Q: What does r2SCAN+rVV10 give for RbK5S3 (Imm2)?
A: The ΔH_f is -1.26 eV/atom.

Q: What does r2SCAN+U give for NaFeF4 (sodium tetrafluoroferrate) (P2_12_12, #18)?
A: The ΔH_f is -2.76 eV/atom.